Computed values

MEAM (force field) predicts that the MoSi2-type FeAl2 (100) surface (film thickness 7.4 Å) has a surface energy of 1.52 J/m².
PET-OMat-S (machine-learned potential) predicts that the ordered PbTe0.5S0.5 (110) surface (No. 123) (film thickness 9.5 Å) has a surface energy of 0.15 J/m².
PET-OMat-S (machine-learned potential) gives the PtNiAl2 (100) surface (No. 31) (film thickness 6.2 Å) a surface energy of 1.56 J/m².
r2SCAN predicts that the SnS (010) surface (No. 62) (film thickness 6.0 Å) (remark: doubtful: it includes the strain energy of another functional's geometry) has a surface energy of 0.43 J/m².
PBEsol predicts that the (110) surface of MoB (I41/amd) (6.5 Å film) (remark: doubtful: it includes the strain energy of another functional's geometry) has a surface energy of 3.13 J/m².
PBE predicts that the VNbO4 (100) surface (No. 119) (film thickness 7.7 Å) (remark: doubtful: it includes the strain energy of another functional's geometry) has a surface energy of 0.58 J/m².
PBE gives the fergusonite YNbO4 (010) surface (film thickness 16.6 Å) a surface energy of 0.99 J/m².
PET-MAD-S 1.6 (machine-learned potential) predicts that the FeSi-type RuSi (001) surface (No. 198) (film thickness 11.8 Å) has a surface energy of 2.33 J/m².
PBE gives the B8 MgTe (10-10) surface (film thickness 7.2 Å) (remark: doubtful: it includes the strain energy of another functional's geometry) a surface energy of 0.36 J/m².
PBEsol predicts that the (001) surface of clinocervantite (SbO2) (film thickness 9.2 Å) has a surface energy of 1.24 J/m².
r2SCAN gives the double perovskite Cs2NaInCl6 (110) surface (film thickness 11.1 Å) a surface energy of 0.24 J/m².
PBEsol predicts that the (001) surface of monoclinic HfO2 (P21/c) (13.2 Å film) (remark: doubtful: it includes the strain energy of another functional's geometry) has a surface energy of 1.73 J/m².